DFT results

Formula & Space group & System & Theory & Computed minimum direct band gap [eV] \\
\hline
GeSi3 & Cmcm & +3% uniaxial strain along [001] & AM05 & 0.268 \\